Simulation summary

- the aqueous cleavage of the Si-Si bond of Si(SiH3)2(OH)-SiH3 (a cluster model of silicon) by water, 3 further explicit waters, in pure water, associative path: PBE0-D3(BJ)/SMD//B3LYP-D4 (remark: this method missed its lab check) Gibbs energy of activation at 25 °C taken as the largest increase from the reactants or any preceding minimum 104.5 kJ mol⁻¹, log10 of the pseudo-first-order Eyring rate constant per bond in s⁻¹ at 25 °C in pure water -5.5
- gaseous TiMeF⁻, doublet, anion of: fluoro(methyl)titanium: ωB97X-D3(BJ) net Hirshfeld charge on the Ti atom -0.23 e, methyl ligand Hirshfeld charge q(Me) -0.40 e, net Hirshfeld charge on the F atom -0.36 e, Hirshfeld spin on Ti 1.03, Hirshfeld spin on the Me ligand -0.03, Hirshfeld spin on F 0.01
- gas-phase EI fragmentation SiOCl$_{2}$ + e⁻ → [SiCl$_{2}$]⁺ + O + 2e⁻: PBE0-D3(BJ)//ωB97X-D3(BJ) (remark: not checked against measurements) minimum energy thermochemically required for the reaction at 0 K 14.79 eV
- splitting of surface-bound SiHCl$_{3}$ into surface-bound SiCl$_{3}$ and H on the Ni/Si-terminated (111) face of NiSi already carrying 2.6 adsorbed silicon atoms per square nanometer, cell cross-section 1.16 nm^2: harmonic transition-state theory on optB88-vdW//rev-vdW-DF2 (remark: the same calculation in rev-vdW-DF2 missed its lab check on clean surfaces' barriers; may be too fast, as any rise to the separated fragments isn't counted) log10 k$_{fwd}$ (s⁻¹) at 200 °C 6.7, log10 k$_{fwd}$ (s⁻¹) at 300 °C 7.6, log10 k$_{fwd}$ (s⁻¹) at 400 °C 8.2, reactive sticking coefficient at 300 °C (log10) -4.1